{"compound": "BiSbTe3", "space_group": "P2/m", "system": "S atom occupying a Te lattice site (S_Te), ordered alloy, Wyckoff 2n, coordinated by 1 Sb and 2 Bi at an average 3.04 Å, chemical potentials set to the elemental phases (all Δμ = 0)", "method": "HSE06", "remark": "an unsure finite-size correction; not checked against measurements", "formation energy with Fermi level in mid gap [eV]": 0.04, "most stable charge with Fermi level in mid gap [e]": 0.00, "formation energy with Fermi level at valence band top (charge 0) [eV]": 0.04}